{"compound": "tetragonal CsZnAs", "space_group": "P4/nmm", "method": "HSE06", "calculated min. direct gap [eV]": 0.499}
{"compound": "tetragonal YFe₂GeSi", "space_group": "I4mm", "system": "+1.5% biaxial strain in (001), no Poisson relaxation", "method": "r2SCAN+SOC", "remark": "doubtful: the cells may be in different spin or electronic states, so their differences needn't come from the stated change", "magnetic moment [Bohr magnetons per atom]": 0.72}
{"compound": "rhombohedral AlB₃As₄", "space_group": "R3m", "system": "external pressure of 20 GPa", "method": "AM05", "average DOS within approximately ±0.2 eV of the Fermi level [states/eV per atom]": 0.167}
{"compound": "Si7C", "space_group": "Cm", "method": "r2SCAN", "volume [Å^3/atom]": 17.4}
{"compound": "tetragonal CsK₃S₂", "space_group": "P4̄m2", "method": "r2SCAN", "electron effective mass [m0]": 0.37}
{"compound": "monoclinic Ga₄SiO₈", "space_group": "C2/m", "system": "+4.5% biaxial strain in (001), no Poisson relaxation", "method": "r2SCAN", "remark": "without LO-TO splitting", "highest phonon wavenumber at q = 0 (without LO–TO splitting) [cm-1]": 809}
{"compound": "Ti6SeO5", "space_group": "P-62m", "system": "+2% biaxial strain in the (10-10) plane", "method": "N12", "E_strained − E_unstrained [meV/atom]": 10.64, "average in-plane stress (tensile positive) [GPa]": 8.435}
{"compound": "cubic OsSi₂ (osmium disilicide)", "space_group": "Fm3̄m", "system": "constrained to the FeSi₂ lattice", "method": "HSE06", "average DOS within approximately ±0.2 eV of the Fermi level [states/eV per atom]": 0.470, "mean Fermi velocity ⟨v_F⟩ [10⁵ m/s]": 8.356}